Computed values

1. Y4SeS2 (#166): r2SCAN universal elastic anisotropy (AU) 1.4
2. intermetallic TiNiRuGa (#216): r2SCAN universal elastic anisotropy (AU) 1.1
3. RuPd4Pt5 (P4/mmm): r2SCAN universal elastic anisotropy (AU) 0.35
4. intermetallic Sc3Co2Cu (#123): r2SCAN universal elastic anisotropy (AU) 0.14